{"formula": "cubic double perovskite Ba2ScTaO6", "xc": "r²SCAN", "formation energy [eV/atom]": -3.50}